First-principles data

monoclinic Ga3Al2P3Se3 (Pm) | HSEsol | direction-averaged hole mass mh (harmonic mean): 0.653 mₑ | GH: 35.74 GPa | E_VRH: 89.85 GPa | highest zone-center phonon frequency of the computed cell: 455.8 1/cm | E_mix (ref. Ga5P3Se3 and Al5P3Se3, both Pmm2): -3.626 meV per atom | Poisson's ratio (Voigt–Reuss–Hill average): 0.257
trigonal ZnCdMg4O6 (P-3m1) | WC | direction-averaged hole mass mh (harmonic mean): 1.198 mₑ
monoclinic AuAgS (P2_1/m) | rVV10 (remark: doubtful) | direction-averaged hole mass mh (harmonic mean): 0.228 mₑ
orthorhombic HfNa2K2Te4 (C222) | DFT (r2SCAN) | direction-averaged hole mass mh (harmonic mean): 0.943 mₑ
trigonal LaCsSe2 (P-3m1) | MS0 | direction-averaged hole mass mh (harmonic mean): 0.744 mₑ
rhombohedral MgCaSe2 (R-3m) | WC | direction-averaged hole mass mh (harmonic mean): 0.387 mₑ
tetragonal Ca3SrS4 (P4/mmm) | BEEF-vdW | direction-averaged hole mass mh (harmonic mean): 0.551 mₑ | GH: 36.48 GPa | E_VRH: 88.72 GPa | elastic stiffness c11: 98.22 GPa | elastic stiffness c12: 36.13 GPa
monoclinic TiSn2S5Se (Cm) | DFT (r2SCAN) (remark: doubtful) | direction-averaged hole mass mh (harmonic mean): 0.516 mₑ
trigonal Zn2SeCl2 (P-3m1) | rVV10 (remark: doubtful) | direction-averaged hole mass mh (harmonic mean): 0.343 mₑ
cubic HgRbTlTe (F-43m) | DFT-PBEsol | direction-averaged hole mass mh (harmonic mean): 0.837 mₑ | elastic stiffness c11: 28.21 GPa | elastic stiffness c12: 18.20 GPa | elastic stiffness c44: -0.15 GPa | median of the optical transition energies: 2.527 eV
tetragonal Al2MgSe4 (I-42m) | HLE16 | direction-averaged hole mass mh (harmonic mean): 1.484 mₑ
tetragonal Ga4C2SSe (I-4) | mBJ | direction-averaged hole mass mh (harmonic mean): 0.378 mₑ